Compound  Symmetry  System  Method  Remark  Result
trigonal SnWSe₄  P3m1  -  rVV10  -  electronic DOS in a window of about ±0.2 eV centered on the Fermi energy 0.326 states/eV per atom
YSi2  P6/mmm  +3% biaxial strain in the (0001) plane  GGA-PBEsol  -  lowest Γ-point phonon frequency excluding acoustic modes (imaginary reported as negative) 158.2 cm-1
ZrMoNi11  Imm2  -  GGA-PBE  -  E_form -0.1 eV/atom
Ge (germanium)  -  ultrathin sheet  GGA-PBEsol  doubtful  work function 4.8 eV
monoclinic NbTaO₅  C2/m  at 6 GPa  GGA-PBEsol  -  atomic volume 13 A^3/atom
tetragonal Ni₂SrAs₂  I4/mmm  -  GGA-PBEsol  doubtful: it includes the strain energy of another functional's geometry  E_form -0.7 eV/atom
VNb2CN2  P3m1  -  PET-OMAD-S (machine-learned potential)  without LO-TO splitting  ω_max(Γ) 664 cm-1
InAlN2  P3m1  -0.5% biaxial strain in the (0001) plane  LAK  -  atomic volume 13 A^3/atom
trigonal Nb₂CaSr₃O₉  P-3m1  -  r²SCAN+rVV10  -  directionally averaged hole effective mass (harmonic mean) 1.495 m0
Sc6Se2Te7  C2/m  -  r²SCAN+D3(BJ)  -  average nearest-neighbor distance at the 6-coordinate Sc site 2.899 Å
3R-MoTe2  R3m  at 1 GPa  optB88-vdW  doubtful: it includes the strain energy of another functional's geometry  ΔH relative to the trigonal prismatic 2H polytype 3.33 meV/atom
monoclinic AlGaYN₃  Cm  +1.5% uniaxial strain along [001], other dimensions held  PET-MAD-S 1.6+D3(BJ) (machine-learned potential)  -  E_strain 2.433 meV/atom; uniaxial stress (tension positive) 4.012 GPa
orthorhombic MoW  Cmmm  -0.75% biaxial strain in the (010) plane  PET-OMAD-S (machine-learned potential)  without LO-TO splitting  ω_max(Γ) 244 cm-1
LiRuCd2  Fm-3m  on the lattice of LiRuIn2  PET-OMat-S (machine-learned potential)  -  bulk elastic modulus 81 GPa
cubic perovskite rubidium magnesium fluoride  -  -  GGA-PBEsol  -  bulk elastic modulus 74 GPa
MoSeTe  -  ultrathin sheet, +1.2% biaxial strain in its plane  MACE-MPA-0 (machine-learned potential)  -  E_strain 3.258 meV/atom; mean in-plane 2D stress (positive = tensile) 1.243 N/m
monoclinic HfTiO₄ (hafnium titanate)  P2₁/m  +2.4% biaxial strain in the (010) plane  GGA-PBE  -  atomic volume 12 A^3/atom
trigonal ZnCdS₂  P3m1  +1% biaxial strain in the (0001) plane, other dimensions held  GGA-PBEsol  -  lowest Γ-point phonon frequency excluding acoustic modes (imaginary reported as negative) 35.78 cm-1
trigonal Al₃PSb₂  P3m1  on the lattice of Ga3PSb2  HSE06 hybrid DFT  -  calculated energy band gap 1.0 eV
monoclinic V₃Nb₂Ta₂N₇  C2/m  -1.2% biaxial strain in the (001) plane  r2SCAN meta-GGA  -  unit-cell parameter a 13.06 Å; b lattice parameter 3.002 Å; unit cell dimension c 7.611 Å; calculated density 9.584 g/cm³; mean NN distance 2.051 Å; shortest N–neighbor distance in the first coordination shell 1.977 Å
tetragonal ZnLaPO  P4/nmm  +1% biaxial strain in the (100) plane  r2SCAN meta-GGA  -  directionally averaged hole effective mass (harmonic mean) 0.439 m0; E_strain 1.831 meV/atom; avg. in-plane stress (+ = tension) 1.659 GPa
Sr2SnPbO6  Pmm2  -  DFT-LDA  -  atomic volume 14 A^3/atom
trigonal Sc₂Ge₂Te₅  P-3m1  -3.6% uniaxial strain along [0001], other dimensions held  rev-vdW-DF2  -  mean NN distance 2.896 Å; shortest Te–neighbor distance in the first coordination shell 2.830 Å; longest Te bond length in the first coordination shell 3.034 Å
orthorhombic SnZnPAs  I2₁2₁2₁  -3% biaxial strain in the (001) plane, other dimensions held  MACE-MPA-0 (machine-learned potential)  -  E_strain 21.70 meV/atom; avg. in-plane stress (+ = tension) -5.002 GPa